Computed values

Formula; Space group; Functional; Result
La4NiPd3; Pmm2; r2SCAN; "imaginary part of the interband dielectric function at 0.5 eV 35; imaginary part of the interband dielectric function at 0.75 eV 24; imaginary part of the interband dielectric function at 1 eV 17; imaginary part of the interband dielectric function at 1.25 eV 16; imaginary part of the interband dielectric function at 1.5 eV 20; imaginary part of the interband dielectric function at 2 eV 16"
hexagonal Zr6PdSb2 (zirconium palladium antimonide); P-62m; r2SCAN; "imaginary part of the interband dielectric function at 0.5 eV 41; imaginary part of the interband dielectric function at 0.75 eV 33; imaginary part of the interband dielectric function at 1 eV 32; imaginary part of the interband dielectric function at 1.25 eV 36; imaginary part of the interband dielectric function at 1.5 eV 32; imaginary part of the interband dielectric function at 2 eV 21"
trigonal Ca3Ag2Ge (calcium silver germanide); P-3m1; r2SCAN; "imaginary part of the interband dielectric function at 3 eV 8.0; imaginary part of the interband dielectric function at 5 eV 4.2"
cubic CuMn2S4 (copper manganese sulfide); Fd-3m; r2SCAN; "imaginary part of the interband dielectric function at 0.5 eV 31; imaginary part of the interband dielectric function at 0.75 eV 19; imaginary part of the interband dielectric function at 1 eV 13; imaginary part of the interband dielectric function at 1.25 eV 15; imaginary part of the interband dielectric function at 1.5 eV 11; imaginary part of the interband dielectric function at 2 eV 10"
cubic Ca3Ru4Si4 (calcium ruthenium silicide); I-43m; r2SCAN; "imaginary part of the interband dielectric function at 3 eV 8.5; imaginary part of the interband dielectric function at 5 eV 8.1"
Sc2Pt3CuSi4; P-4m2; r2SCAN; "imaginary part of the interband dielectric function at 0.5 eV 46; imaginary part of the interband dielectric function at 0.75 eV 30; imaginary part of the interband dielectric function at 1 eV 23; imaginary part of the interband dielectric function at 1.25 eV 23; imaginary part of the interband dielectric function at 1.5 eV 18; imaginary part of the interband dielectric function at 2 eV 11"
tetragonal Ba2MgAl3Ge4 (barium magnesium aluminum germanide); P-4m2; r2SCAN; "imaginary part of the interband dielectric function at 0.5 eV 19; imaginary part of the interband dielectric function at 0.75 eV 14; imaginary part of the interband dielectric function at 1 eV 12; imaginary part of the interband dielectric function at 1.25 eV 12; imaginary part of the interband dielectric function at 1.5 eV 10; imaginary part of the interband dielectric function at 2 eV 16"
C14 Laves phase UNi2; -; r2SCAN; "imaginary part of the interband dielectric function at 3 eV 23; imaginary part of the interband dielectric function at 5 eV 9.8"